clean Ru(0001) surface, tricarbonyl(trimethylenemethane)ruthenium adsorbed on a full inhibitor layer of pyridine (bound by pyridine → pyridine*; 2.5 per nm²), 1.57 nm² supercell by r2SCAN+rVV10 (remark: not checked against measurements) -> energy of molecular adsorption, with negative values meaning bound -0.68 eV
OH-terminated amorphous HfO2 (6.7 OH nm⁻²), bis(ethylcyclopentadienyl)ruthenium adsorbed on a full inhibitor layer of aniline (bound by aniline + OH* → C6H6N* + H2O; 4.2 per nm²), 1.19 nm² supercell by rev-vdW-DF2//r2SCAN+rVV10 (remark: not checked against measurements; one patch of a glass that a learned potential made) -> energy of molecular adsorption, with negative values meaning bound -0.68 eV
OH-terminated amorphous SiO2 (4.1 OH nm⁻²), methoxytrimethylsilane adsorbed, 1.45 nm² supercell by ωB97M-V//r2SCAN+rVV10 (remark: not checked against measurements; one patch of a glass that a learned potential made; the slab has a lower form) -> energy of molecular adsorption, with negative values meaning bound -1.09 eV
clean Mo(110) surface, Mo(CO)6 adsorbed on a full inhibitor layer of hexanethiol (bound by HexSH → C6H13* + S* + ½ H2; 2.6 per nm²), less one molecule per cell,, 1.54 nm² supercell by r2SCAN+rVV10 (remark: not checked against measurements; the adsorbed molecule has taken so much charge that it has all but reacted) -> energy of molecular adsorption, with negative values meaning bound -4.94 eV
amorphous Si3N4 with 4.3 NH2 and 4.3 NH per nm², tetrakis(dimethylamido)hafnium adsorbed on a full inhibitor layer of acetylacetone (enol) (bound by Hacac + NH2* → C5H7O2* + NH3; 3.4 per nm²), less one molecule per cell,, 1.16 nm² cell by r2SCAN+rVV10 (remark: not checked against measurements; one patch of a glass that a learned potential made; the slab has a lower form) -> energy of molecular adsorption, with negative values meaning bound -1.08 eV
bare Cu(111), bis(cyclopentadienyl)cobalt adsorbed on a full inhibitor layer of aniline (bound by aniline → C6H6N* + ½ H2; 5.4 per nm²), less one molecule per cell,, 1.48 nm² cell by optB88-vdW//r2SCAN+rVV10 (remark: not checked against measurements) -> energy of molecular adsorption, with negative values meaning bound -0.96 eV
clean W(110) surface, WOCl4 adsorbed, 1.13 nm² supercell by rev-vdW-DF2//r2SCAN+rVV10 (remark: this method missed its lab check on desorption; the adsorbed molecule has a nearly broken bond) -> energy of molecular adsorption, with negative values meaning bound -4.69 eV
amorphous Al2O3 with 7.2 OH per nm², Mo(CO)6 adsorbed on a full inhibitor layer of butylamine (bound by BuNH2 + OH* → C4H10N* + H2O; 3.6 per nm²), 1.11 nm² cell by optB88-vdW//r2SCAN+rVV10 (remark: not checked against measurements; one patch of a glass that a learned potential made; the slab has a lower form) -> energy of molecular adsorption, with negative values meaning bound -0.66 eV